Computed values

Crystal & Case & Method & Remark & Result \\
\hline
two-atom system of uncharged N and Br in free space & lowest electronic state found, interaction energy divided by the bare nuclear Coulomb repulsion & scalar-relativistic r2SCAN & not checked against measurements & V(r)/[Z₁Z₂e²/(4πε₀r)] at a separation of 0.125 Å 0.407; V(r)/[Z₁Z₂e²/(4πε₀r)] at a separation of 0.15 Å 0.352; V(r)/[Z₁Z₂e²/(4πε₀r)] at a separation of 0.2 Å 0.269; V(r)/[Z₁Z₂e²/(4πε₀r)] at a separation of 0.25 Å 0.216; V(r)/[Z₁Z₂e²/(4πε₀r)] at a separation of 0.3 Å 0.176; V(r)/[Z₁Z₂e²/(4πε₀r)] at a separation of 0.35 Å 0.140 \\
two-atom system of uncharged Cr and Lu in free space & lowest electronic state found, interaction energy divided by the bare nuclear Coulomb repulsion & scalar-relativistic r2SCAN & not checked against measurements & V(r)/[Z₁Z₂e²/(4πε₀r)] at a separation of 2.2 Å -1.97e-05; V(r)/[Z₁Z₂e²/(4πε₀r)] at a separation of 2.4 Å -6.68e-05 \\
two-atom system of uncharged H and Br in free space & lowest electronic state found, interaction energy divided by the bare nuclear Coulomb repulsion & scalar-relativistic r2SCAN & not checked against measurements & V(r)/[Z₁Z₂e²/(4πε₀r)] at a separation of 0.25 Å 0.222; V(r)/[Z₁Z₂e²/(4πε₀r)] at a separation of 0.3 Å 0.176; V(r)/[Z₁Z₂e²/(4πε₀r)] at a separation of 0.35 Å 0.143; V(r)/[Z₁Z₂e²/(4πε₀r)] at a separation of 0.4 Å 0.118; V(r)/[Z₁Z₂e²/(4πε₀r)] at a separation of 0.45 Å 0.0991; V(r)/[Z₁Z₂e²/(4πε₀r)] at a separation of 0.5 Å 0.0830 \\
two-atom system of uncharged Si and Ru in free space & lowest electronic state found, interaction energy divided by the bare nuclear Coulomb repulsion & scalar-relativistic r2SCAN & not checked against measurements & V(r)/[Z₁Z₂e²/(4πε₀r)] at a separation of 1.1 Å 0.00730; V(r)/[Z₁Z₂e²/(4πε₀r)] at a separation of 1.2 Å 0.00476; V(r)/[Z₁Z₂e²/(4πε₀r)] at a separation of 1.3 Å 0.00301; V(r)/[Z₁Z₂e²/(4πε₀r)] at a separation of 1.4 Å 0.00180; V(r)/[Z₁Z₂e²/(4πε₀r)] at a separation of 1.5 Å 0.000898; V(r)/[Z₁Z₂e²/(4πε₀r)] at a separation of 1.6 Å 0.000233 \\
two-atom system of uncharged Al and P in free space & lowest electronic state found, interaction energy divided by the bare nuclear Coulomb repulsion & scalar-relativistic r2SCAN & not checked against measurements & V(r)/[Z₁Z₂e²/(4πε₀r)] at a separation of 0.4 Å 0.136; V(r)/[Z₁Z₂e²/(4πε₀r)] at a separation of 0.45 Å 0.118; V(r)/[Z₁Z₂e²/(4πε₀r)] at a separation of 0.5 Å 0.0978; V(r)/[Z₁Z₂e²/(4πε₀r)] at a separation of 0.6 Å 0.0660; V(r)/[Z₁Z₂e²/(4πε₀r)] at a separation of 0.7 Å 0.0457; V(r)/[Z₁Z₂e²/(4πε₀r)] at a separation of 0.8 Å 0.0328 \\
two-atom system of uncharged Na and Cr in free space & lowest electronic state found, interaction energy divided by the bare nuclear Coulomb repulsion & scalar-relativistic r2SCAN & not checked against measurements & V(r)/[Z₁Z₂e²/(4πε₀r)] at a separation of 0.45 Å 0.0912; V(r)/[Z₁Z₂e²/(4πε₀r)] at a separation of 0.5 Å 0.0733; V(r)/[Z₁Z₂e²/(4πε₀r)] at a separation of 0.6 Å 0.0495; V(r)/[Z₁Z₂e²/(4πε₀r)] at a separation of 0.7 Å 0.0358; V(r)/[Z₁Z₂e²/(4πε₀r)] at a separation of 0.8 Å 0.0272; V(r)/[Z₁Z₂e²/(4πε₀r)] at a separation of 0.9 Å 0.0205 \\
an isolated pair of neutral Ba and Ta atoms & lowest electronic state found, the interaction energy over the bare nuclei's repulsion & scalar-relativistic r2SCAN & not checked against measurements & V(r)/[Z₁Z₂e²/(4πε₀r)] at a separation of 0.9 Å 0.00749; V(r)/[Z₁Z₂e²/(4πε₀r)] at a separation of 1 Å 0.00530; V(r)/[Z₁Z₂e²/(4πε₀r)] at a separation of 1.1 Å 0.00377 \\
two-atom system of uncharged As and I in free space & lowest electronic state found, interaction energy divided by the bare nuclear Coulomb repulsion & scalar-relativistic r2SCAN & not checked against measurements & V(r)/[Z₁Z₂e²/(4πε₀r)] at a separation of 2.2 Å -0.000156; V(r)/[Z₁Z₂e²/(4πε₀r)] at a separation of 2.4 Å -0.000235 \\
two-atom system of uncharged F and Os in free space & lowest electronic state found, interaction energy divided by the bare nuclear Coulomb repulsion & scalar-relativistic r2SCAN & not checked against measurements & V(r)/[Z₁Z₂e²/(4πε₀r)] at a separation of 0.2 Å 0.216; V(r)/[Z₁Z₂e²/(4πε₀r)] at a separation of 0.25 Å 0.166; V(r)/[Z₁Z₂e²/(4πε₀r)] at a separation of 0.3 Å 0.128; V(r)/[Z₁Z₂e²/(4πε₀r)] at a separation of 0.35 Å 0.0996; V(r)/[Z₁Z₂e²/(4πε₀r)] at a separation of 0.4 Å 0.0786; V(r)/[Z₁Z₂e²/(4πε₀r)] at a separation of 0.45 Å 0.0630 \\
two-atom system of uncharged V and Pt in free space & lowest electronic state found, interaction energy divided by the bare nuclear Coulomb repulsion & scalar-relativistic r2SCAN & not checked against measurements & V(r)/[Z₁Z₂e²/(4πε₀r)] at a separation of 0.7 Å 0.0192; V(r)/[Z₁Z₂e²/(4πε₀r)] at a separation of 0.8 Å 0.0125; V(r)/[Z₁Z₂e²/(4πε₀r)] at a separation of 0.9 Å 0.00827 \\
two-atom system of uncharged B and Na in free space & lowest electronic state found, interaction energy divided by the bare nuclear Coulomb repulsion & scalar-relativistic r2SCAN & not checked against measurements & V(r)/[Z₁Z₂e²/(4πε₀r)] at a separation of 2 Å -0.00104; V(r)/[Z₁Z₂e²/(4πε₀r)] at a separation of 2.2 Å -0.00254 \\
two-atom system of uncharged Ni and Sr in free space & lowest electronic state found, interaction energy divided by the bare nuclear Coulomb repulsion & scalar-relativistic r2SCAN & not checked against measurements & V(r)/[Z₁Z₂e²/(4πε₀r)] at a separation of 0.6 Å 0.0375; V(r)/[Z₁Z₂e²/(4πε₀r)] at a separation of 0.7 Å 0.0246; V(r)/[Z₁Z₂e²/(4πε₀r)] at a separation of 0.8 Å 0.0157; V(r)/[Z₁Z₂e²/(4πε₀r)] at a separation of 0.9 Å 0.0102; V(r)/[Z₁Z₂e²/(4πε₀r)] at a separation of 1 Å 0.00678; V(r)/[Z₁Z₂e²/(4πε₀r)] at a separation of 1.1 Å 0.00454 \\
two-atom system of uncharged Ga and Bi in free space & lowest electronic state found, interaction energy divided by the bare nuclear Coulomb repulsion & scalar-relativistic r2SCAN & not checked against measurements; lacks spin-orbit coupling, which matters here & V(r)/[Z₁Z₂e²/(4πε₀r)] at a separation of 1.8 Å 0.000241; V(r)/[Z₁Z₂e²/(4πε₀r)] at a separation of 2 Å 6.4e-05; V(r)/[Z₁Z₂e²/(4πε₀r)] at a separation of 2.2 Å -3.73e-05; V(r)/[Z₁Z₂e²/(4πε₀r)] at a separation of 2.4 Å -9e-05 \\
an isolated pair of neutral Xe and Pt atoms & lowest electronic state found, the interaction energy over the bare nuclei's repulsion & scalar-relativistic r2SCAN & not checked against measurements; lacks spin-orbit coupling, which matters here & V(r)/[Z₁Z₂e²/(4πε₀r)] at a separation of 2 Å 7.04e-05; V(r)/[Z₁Z₂e²/(4πε₀r)] at a separation of 2.2 Å -9.53e-08; V(r)/[Z₁Z₂e²/(4πε₀r)] at a separation of 2.4 Å -1.99e-05 \\
two-atom system of uncharged S and Kr in free space & lowest electronic state found, interaction energy divided by the bare nuclear Coulomb repulsion & scalar-relativistic r2SCAN & not checked against measurements & V(r)/[Z₁Z₂e²/(4πε₀r)] at a separation of 3 Å 2.57e-05; V(r)/[Z₁Z₂e²/(4πε₀r)] at a separation of 3.25 Å 2.74e-06 \\
two-atom system of uncharged Cl and Ti in free space & lowest electronic state found, interaction energy divided by the bare nuclear Coulomb repulsion & scalar-relativistic r2SCAN & not checked against measurements & V(r)/[Z₁Z₂e²/(4πε₀r)] at a separation of 0.5 Å 0.0763; V(r)/[Z₁Z₂e²/(4πε₀r)] at a separation of 0.6 Å 0.0549; V(r)/[Z₁Z₂e²/(4πε₀r)] at a separation of 0.7 Å 0.0404 \\
an isolated pair of neutral Kr and Au atoms & lowest electronic state found, the interaction energy over the bare nuclei's repulsion & scalar-relativistic r2SCAN & not checked against measurements & V(r)/[Z₁Z₂e²/(4πε₀r)] at a separation of 0.35 Å 0.0829; V(r)/[Z₁Z₂e²/(4πε₀r)] at a separation of 0.4 Å 0.0654; V(r)/[Z₁Z₂e²/(4πε₀r)] at a separation of 0.45 Å 0.0518; V(r)/[Z₁Z₂e²/(4πε₀r)] at a separation of 0.5 Å 0.0409; V(r)/[Z₁Z₂e²/(4πε₀r)] at a separation of 0.6 Å 0.0262; V(r)/[Z₁Z₂e²/(4πε₀r)] at a separation of 0.7 Å 0.0177 \\
two-atom system of uncharged Be and Hf in free space & lowest electronic state found, interaction energy divided by the bare nuclear Coulomb repulsion & scalar-relativistic r2SCAN & not checked against measurements; lacks spin-orbit coupling, which matters here & V(r)/[Z₁Z₂e²/(4πε₀r)] at a separation of 2.2 Å -0.000463 \\
an isolated pair of neutral As and Bi atoms & lowest electronic state found, the interaction energy over the bare nuclei's repulsion & scalar-relativistic r2SCAN & not checked against measurements & V(r)/[Z₁Z₂e²/(4πε₀r)] at a separation of 0.35 Å 0.0837; V(r)/[Z₁Z₂e²/(4πε₀r)] at a separation of 0.4 Å 0.0661; V(r)/[Z₁Z₂e²/(4πε₀r)] at a separation of 0.45 Å 0.0526; V(r)/[Z₁Z₂e²/(4πε₀r)] at a separation of 0.5 Å 0.0417; V(r)/[Z₁Z₂e²/(4πε₀r)] at a separation of 0.6 Å 0.0268; V(r)/[Z₁Z₂e²/(4πε₀r)] at a separation of 0.7 Å 0.0182 \\
an isolated pair of neutral Ne and S atoms & lowest electronic state found, the interaction energy over the bare nuclei's repulsion & scalar-relativistic r2SCAN & not checked against measurements & V(r)/[Z₁Z₂e²/(4πε₀r)] at a separation of 1.4 Å 0.00383; V(r)/[Z₁Z₂e²/(4πε₀r)] at a separation of 1.5 Å 0.00299; V(r)/[Z₁Z₂e²/(4πε₀r)] at a separation of 1.6 Å 0.00244; V(r)/[Z₁Z₂e²/(4πε₀r)] at a separation of 1.8 Å 0.00188; V(r)/[Z₁Z₂e²/(4πε₀r)] at a separation of 2 Å 0.00102; V(r)/[Z₁Z₂e²/(4πε₀r)] at a separation of 2.2 Å 0.000530 \\
two-atom system of uncharged Ag and La in free space & lowest electronic state found, interaction energy divided by the bare nuclear Coulomb repulsion & scalar-relativistic r2SCAN & not checked against measurements & V(r)/[Z₁Z₂e²/(4πε₀r)] at a separation of 0.35 Å 0.0868; V(r)/[Z₁Z₂e²/(4πε₀r)] at a separation of 0.4 Å 0.0691; V(r)/[Z₁Z₂e²/(4πε₀r)] at a separation of 0.45 Å 0.0559; V(r)/[Z₁Z₂e²/(4πε₀r)] at a separation of 0.5 Å 0.0457; V(r)/[Z₁Z₂e²/(4πε₀r)] at a separation of 0.6 Å 0.0305; V(r)/[Z₁Z₂e²/(4πε₀r)] at a separation of 0.7 Å 0.0207 \\
an isolated pair of neutral V and Se atoms & lowest electronic state found, the interaction energy over the bare nuclei's repulsion & scalar-relativistic r2SCAN & not checked against measurements; r2SCAN's free V atom has a configuration that isn't the lowest in CCSD(T) & V(r)/[Z₁Z₂e²/(4πε₀r)] at a separation of 0.9 Å 0.0140; V(r)/[Z₁Z₂e²/(4πε₀r)] at a separation of 1 Å 0.00984; V(r)/[Z₁Z₂e²/(4πε₀r)] at a separation of 1.1 Å 0.00682; V(r)/[Z₁Z₂e²/(4πε₀r)] at a separation of 1.2 Å 0.00470; V(r)/[Z₁Z₂e²/(4πε₀r)] at a separation of 1.3 Å 0.00321; V(r)/[Z₁Z₂e²/(4πε₀r)] at a separation of 1.4 Å 0.00205 \\
two-atom system of uncharged Kr and Hg in free space & lowest electronic state found, interaction energy divided by the bare nuclear Coulomb repulsion & scalar-relativistic r2SCAN & not checked against measurements & V(r)/[Z₁Z₂e²/(4πε₀r)] at a separation of 2.4 Å 9.9e-05; V(r)/[Z₁Z₂e²/(4πε₀r)] at a separation of 2.6 Å 5.68e-05; V(r)/[Z₁Z₂e²/(4πε₀r)] at a separation of 2.8 Å 3.14e-05; V(r)/[Z₁Z₂e²/(4πε₀r)] at a separation of 3 Å 1.64e-05; V(r)/[Z₁Z₂e²/(4πε₀r)] at a separation of 3.25 Å 6.13e-06; V(r)/[Z₁Z₂e²/(4πε₀r)] at a separation of 3.5 Å 1.31e-06 \\
homonuclear pair of neutral selenium atoms in isolation & lowest electronic state found, interaction energy divided by the bare nuclear Coulomb repulsion & scalar-relativistic r2SCAN & not checked against measurements & V(r)/[Z₁Z₂e²/(4πε₀r)] at a separation of 0.25 Å 0.175; V(r)/[Z₁Z₂e²/(4πε₀r)] at a separation of 0.3 Å 0.136; V(r)/[Z₁Z₂e²/(4πε₀r)] at a separation of 0.35 Å 0.106; V(r)/[Z₁Z₂e²/(4πε₀r)] at a separation of 0.4 Å 0.0845; V(r)/[Z₁Z₂e²/(4πε₀r)] at a separation of 0.45 Å 0.0678; V(r)/[Z₁Z₂e²/(4πε₀r)] at a separation of 0.5 Å 0.0550 \\